Calculated properties

Compound & Space group & Theory & Lowest ω_opt(Γ) (< 0 if imaginary) [cm-1] \\
\hline
MoTi₅ZrN₇ & R3m & SevenNet-l3i5 (machine-learned potential) & 59.67 \\